1T-TaS2 (P-3m1) / PBE+D3(BJ) / density of states within about 0.2 eV of the Fermi energy: 0.474 states/eV per atom / mean magnitude of the group velocity on the Fermi surface: 5.484 10⁵ m/s / Hill shear modulus: 40.10 GPa / isotropic Young's modulus in the Voigt–Reuss–Hill (VRH) scheme: 95.33 GPa / second-order elastic constant C11: 182.3 GPa / second-order elastic constant C12: 30.05 GPa
SnCSi6 (R3m, rhombohedral), +0.5% biaxial strain in the (0001) plane / DFT (PBE) / density of states within about 0.2 eV of the Fermi energy: 0.086 states/eV per atom / E_strain: 0.590 meV/atom / average in-plane normal stress (+ tensile, − compressive): 1.030 GPa
TaSnSe4, sheet / DFT-LDA / density of states within about 0.2 eV of the Fermi energy: 0.417 states/eV per atom
Hf2V3N5 (R-3m, rhombohedral) / DFT (PBEsol) / density of states within about 0.2 eV of the Fermi energy: 0.662 states/eV per atom
TiS (P63/mmc), -1% uniaxial strain along [0001] / DFT (PBEsol) / density of states within about 0.2 eV of the Fermi energy: 0.644 states/eV per atom / mean magnitude of the group velocity on the Fermi surface: 2.762 10⁵ m/s
SnReS2Se2, 2D form / WC / density of states within about 0.2 eV of the Fermi energy: 0.337 states/eV per atom
Hf2NbN3 (P-3m1, trigonal) / r²SCAN+rVV10 / density of states within about 0.2 eV of the Fermi energy: 0.310 states/eV per atom
FeWSn2 (P2_1, monoclinic), +2.4% biaxial strain in the (010) plane, other dimensions held / DFT (PBEsol) / density of states within about 0.2 eV of the Fermi energy: 0.801 states/eV per atom / spin polarization ratio near the Fermi energy: -47.60 % / maximum local spin moment: 2.244 μB / E_strain: 18.60 meV/atom / average in-plane normal stress (+ tensile, − compressive): 6.332 GPa
NaFeO2 (R-3m), +0.8% uniaxial strain along [0001] / DFT (PBEsol) / density of states within about 0.2 eV of the Fermi energy: 0.806 states/eV per atom / mean magnitude of the group velocity on the Fermi surface: 0.506 10⁵ m/s / spin polarization ratio near the Fermi energy: -100 % / maximum local spin moment: 0.936 μB; vs lab value: unstrained NaFeO2 (β, Pna21): ordered moment = 4.2 μB (for Fe, 290 K)
Bi2RuFeO6 (R3, rhombohedral) / vdW-DF-cx / density of states within about 0.2 eV of the Fermi energy: 0.613 states/eV per atom / spin polarization ratio near the Fermi energy: 30.90 % / maximum local spin moment: 3.551 μB
FePdB2 (Amm2, orthorhombic) / DFT (r2SCAN) / density of states within about 0.2 eV of the Fermi energy: 0.380 states/eV per atom / mean magnitude of the group velocity on the Fermi surface: 3.603 10⁵ m/s / spin polarization ratio near the Fermi energy: -37.32 % / maximum local spin moment: 2.006 μB
Co3Pd (C2/m, monoclinic), -0.75% biaxial strain in the (001) plane / optB88-vdW / density of states within about 0.2 eV of the Fermi energy: 1.002 states/eV per atom / spin polarization ratio near the Fermi energy: -73.42 % / maximum local spin moment: 1.692 μB
AlCu (Pm-3m, cubic), on the lattice of TiCu / LAK / density of states within about 0.2 eV of the Fermi energy: 0.363 states/eV per atom / mean magnitude of the group velocity on the Fermi surface: 9.182 10⁵ m/s
Cd5Ga3 (Pmmm, orthorhombic) / vdW-DF-C09 (remark: doubtful) / density of states within about 0.2 eV of the Fermi energy: 0.339 states/eV per atom
PbAl (R-3m, rhombohedral) / AM05 / density of states within about 0.2 eV of the Fermi energy: 0.473 states/eV per atom / mean magnitude of the group velocity on the Fermi surface: 12.39 10⁵ m/s
PbRuO3 (R3m, rhombohedral), on the lattice of PbZrO3 / DFT (PBEsol) / density of states within about 0.2 eV of the Fermi energy: 0.590 states/eV per atom / spin polarization ratio near the Fermi energy: -37.21 % / maximum local spin moment: 1.137 μB
TiMoN2 (P63/mmc), at 4 GPa / revPBE+SOC / density of states within about 0.2 eV of the Fermi energy: 0.605 states/eV per atom
HfTiVN3 (P3m1) / DFT (PBE) / density of states within about 0.2 eV of the Fermi energy: 0.462 states/eV per atom
WTiO4 (I-4m2, tetragonal), +2% biaxial strain in the (001) plane, other dimensions held / SCAN / density of states within about 0.2 eV of the Fermi energy: 0.408 states/eV per atom
Ag8S (Immm), started as Immm / DFT-LDA / density of states within about 0.2 eV of the Fermi energy: 0.185 states/eV per atom
TaNbCN (Pmm2) / SCAN / density of states within about 0.2 eV of the Fermi energy: 0.497 states/eV per atom
NaWO2 (R-3m) / optB88-vdW+U / density of states within about 0.2 eV of the Fermi energy: 0.216 states/eV per atom / mean magnitude of the group velocity on the Fermi surface: 7.037 10⁵ m/s
LaPbAlNbO6 (F-43m, cubic), -1.5% biaxial strain in the (001) plane / r²SCAN+rVV10 / density of states within about 0.2 eV of the Fermi energy: 0.507 states/eV per atom
TiCo (Pm-3m), +1.5% biaxial strain in the (001) plane / DFT (PBEsol) / density of states within about 0.2 eV of the Fermi energy: 1.161 states/eV per atom / mean magnitude of the group velocity on the Fermi surface: 3.116 10⁵ m/s / spin polarization ratio near the Fermi energy: 10.14 % / maximum local spin moment: 0.700 μB / E_strain: 3.780 meV/atom / average in-plane normal stress (+ tensile, − compressive): 3.290 GPa